Calculated properties

W_2 on clean monoclinic WO3(001), most favorable adsorption geometry found, cluster unreacted with the surface | HSE06+D3(BJ)//r²SCAN+rVV10 (remark: the same calculation in r2SCAN+rVV10 missed its lab check; may include a change of the surface itself; an atom lies within the surface; rests on an intact structure that is metastable against reacting with the surface) | binding energy per atom against isolated adatoms (positive if bound): -0.48 eV | energy to detach one atom as an isolated adatom: -0.96 eV | binding energy per atom against free atoms (positive if bound): 5.31 eV